First-principles data

Bi2TeS2 (R3m)
functional: r2SCAN+rVV10
strain ε of the layer when freed from the bulk: -0.3 %
bulk interlayer spacing: 9.72 Å
closest atomic contact between neighboring layers: 3.77 Å

TaSe2 (R3m), layer: kind 1 of 2
functional: r2SCAN+rVV10
strain ε of the layer when freed from the bulk: 0.6 %
bulk interlayer spacing: 6.36 Å
closest atomic contact between neighboring layers: 3.64 Å

hexagonal As1 Co2 Te2 (P6_3/mmc, No. 194)
functional: r2SCAN+rVV10
strain ε of the layer when freed from the bulk: -1.7 %
bulk interlayer spacing: 8.16 Å
closest atomic contact between neighboring layers: 3.70 Å

rhombohedral barium calcium nitride (BaCaN) (R3m, No. 160)
functional: r2SCAN+rVV10
strain ε of the layer when freed from the bulk: -0.3 %
bulk interlayer spacing: 7.01 Å
closest atomic contact between neighboring layers: 4.77 Å

rhombohedral As1 Sn1 Te3 (R3m, No. 160)
functional: r2SCAN+rVV10
strain ε of the layer when freed from the bulk: -0.7 %
bulk interlayer spacing: 10.10 Å
closest atomic contact between neighboring layers: 3.82 Å

BaCaNiZn (R3m)
functional: r2SCAN+rVV10
strain ε of the layer when freed from the bulk: 0.0 %
bulk interlayer spacing: 7.79 Å
closest atomic contact between neighboring layers: 4.50 Å

monoclinic S2 Se1 Zr1 (P2_1/m, No. 11)
functional: r2SCAN+rVV10
strain ε of the layer when freed from the bulk: 0.0 %
bulk interlayer spacing: 9.05 Å
closest atomic contact between neighboring layers: 3.61 Å